[HISS] threefold-coordinated Si atom (two Si neighbors, one Ge neighbor, one dangling bond) near the interface of nitrided SiO2 on Si0.75Ge0.25(110) strained to the in-plane lattice constant of Si, 1.0 Å into the Si0.75Ge0.25 from interface 2, Fermi level at the VBM of Si0.75Ge0.25, against H2 molecules (remark: one site in one model; not checked against measurements): defect formation energy from the H-passivated site, charge state +1 = 1.31 eV, defect formation energy from the H-passivated site, charge state 0 = 1.23 eV, defect formation energy from the H-passivated site, charge state -1 = 2.19 eV
[r²SCAN] near-interface Si dangling bond with two C and one N back-bonds at nitrided SiO2 on 4H-SiC(11-20), 0.7 Å into the 4H-SiC from interface 2, Fermi level at the VBM of 4H-SiC, against H2 molecules (remark: one site in one model; not checked against measurements): defect formation energy from the H-passivated site, charge state +1 = 0.67 eV, defect formation energy from the H-passivated site, charge state 0 = 1.60 eV, defect formation energy from the H-passivated site, charge state -1 = 3.98 eV
[HISS] Si_3≡Si• defect near the interface of the Al2O3/SiO2/Si(001) stack, 0.7 Å into the Si from interface 4, the lower (001) face of Si against SiO2, Fermi level at the VBM of Si, against H2 molecules (remark: one site in one model; not checked against measurements): defect formation energy from the H-passivated site, charge state +1 = 1.10 eV, defect formation energy from the H-passivated site, charge state 0 = 1.18 eV, defect formation energy from the H-passivated site, charge state -1 = 2.40 eV
[HISS] an O dangling bond (backed by one Si) near the interface of SiO2 on Si(001) under 1.5% biaxial compression, 5.4 Å into the amorphous SiO2 from interface 1, Fermi level at the VBM of Si, against H2 molecules (remark: one site in one model; not checked against measurements): defect formation energy from the H-passivated site, charge state 0 = 3.22 eV
[r²SCAN] a Si dangling bond (backed by one Ge, one O and one Si) near the interface of SiO2 on Si0.5Ge0.5(001) strained to Si, 0.7 Å into the Si0.5Ge0.5 from interface 2, Fermi level at the VBM of Si0.5Ge0.5, against H2 molecules (remark: one site in one model; not checked against measurements): defect formation energy from the H-passivated site, charge state +1 = 1.14 eV, defect formation energy from the H-passivated site, charge state 0 = 1.01 eV, defect formation energy from the H-passivated site, charge state -1 = 1.65 eV
[HISS] a Ge dangling bond (backed by three Ge) near the interface of Al2O3 on Ge(001), 0.3 Å into the Ge from interface 1, the upper (001) face of Ge against Al2O3, Fermi level at the VBM of Ge, against H2 molecules (remark: one site in one model; not checked against measurements): defect formation energy from the H-passivated site, charge state -1 = 1.16 eV
[r²SCAN] Si dangling bond (backed by three Si) near the interface of HfO2/nitrided SiO2 on Si(001), 1.1 Å into the Si from interface 1, the upper (001) face of Si against SiO2, Fermi level at the VBM of Si, against H2 molecules (remark: one site in one model; not checked against measurements): defect formation energy from the H-passivated site, charge state +1 = 0.57 eV, defect formation energy from the H-passivated site, charge state 0 = 0.68 eV, defect formation energy from the H-passivated site, charge state -1 = 1.15 eV
[HSE06] a Ga dangling bond (backed by three N) near the interface of Si3N4 on the polar faces of Al0.25Ga0.75N, 0.6 Å into the Al0.25Ga0.75N from interface 1, the metal face, (0001), of Al0.25Ga0.75N against Si3N4, Fermi level at the VBM of Al0.25Ga0.75N, against H2 molecules (remark: one site in one model; not checked against measurements): defect formation energy from the H-passivated site, charge state +1 = -1.67 eV, defect formation energy from the H-passivated site, charge state 0 = 1.22 eV
[HSE06] threefold-coordinated N with a dangling bond (bonded to two Al and one Ga) near SiO2/Al0.25Ga0.75N interfaces on polar Al0.25Ga0.75N faces, 1.0 Å into the Al0.25Ga0.75N from interface 2, the N face, (000-1), of Al0.25Ga0.75N against SiO2, Fermi level at the VBM of Al0.25Ga0.75N, against H2 molecules (remark: one site in one model; not checked against measurements): defect formation energy from the H-passivated site, charge state 0 = 2.56 eV, defect formation energy from the H-passivated site, charge state -1 = 4.34 eV
[r²SCAN] N dangling bond (backed by three Ga) near the interface of SiO2 on the polar faces of GaN, 1.1 Å into the GaN from interface 2, the N face, (000-1), of GaN against SiO2, Fermi level at the VBM of GaN, against H2 molecules (remark: one site in one model; not checked against measurements): defect formation energy from the H-passivated site, charge state 0 = 2.58 eV, defect formation energy from the H-passivated site, charge state -1 = 3.78 eV
[HISS] a Si dangling bond (backed by three N) near the interface of SiO2 on Si3N4 (model 2), 5.4 Å into the amorphous Si3N4 from interface 1, Fermi level at the VBM of amorphous Si3N4, against H2 molecules (remark: one site in one model; the defect moves or rebonds away from this site; not checked against measurements): defect formation energy from the H-passivated site, charge state -1 = 3.33 eV
[r²SCAN] a Si dangling bond (backed by two Si and one O) near the interface of Al2O3 on Si(001), 0.6 Å into the Si from interface 1, the upper (001) face of Si against Al2O3, Fermi level at the VBM of Si, against H2 molecules (remark: one site in one model; not checked against measurements): defect formation energy from the H-passivated site, charge state +1 = 0.77 eV, defect formation energy from the H-passivated site, charge state 0 = 1.10 eV, defect formation energy from the H-passivated site, charge state -1 = 1.76 eV